RhTiLiSi [F-43m] was studied in rSCAN, where its mean atomic volume equals 13.1 Å³/atom.

Within r2SCAN+SOC, MoTaCN [Pmm2] is found to have a mean atomic volume of 10.6 Å³/atom.

Ga3Y4Si [Cm] was studied in DFT-PBEsol (remark: doubtful: it relaxed to a cell whose proportions differ from the given one's by over 8%), where its mean atomic volume equals 22.6 Å³/atom.

GeC [P42/mnm] was studied in MS-PBEl, where its mean atomic volume equals 12.6 Å³/atom.

Within r2SCAN+rVV10, Ni5GeAl [P4/mmm] is found to have a mean atomic volume of 11.9 Å³/atom.

MgCd4Te5 [R-3m] was studied in DFT-PBEsol, where its mean atomic volume equals 26.8 Å³/atom.

GaBaSiF [P4/nmm] was studied in DFT-PBEsol, where its mean atomic volume equals 21.0 Å³/atom.

WNb5C3N3 [P3m1] was studied in MS0, where its mean atomic volume equals 10.7 Å³/atom.